crystal & space group & system & method & remark & result \\
\hline
lithium niobite (LiNbO$_{2}$) & P6$_{3}$/mmc & Sb substituting for Nb, sublattice concentration 1/8 & HSE & - & theoretical widest gap near the Fermi level 1.184 eV; theoretical gap between filled and empty levels 0.531 eV \\
AcScO$_{3}$ & Imma & Zr substituting for Ac, sublattice concentration 1/8 & GGA-PBEsol & doubtful: differences from other cells or methods may come from unequal k-meshes, smearings or other settings & largest spin moment on one atom 0.359 μB \\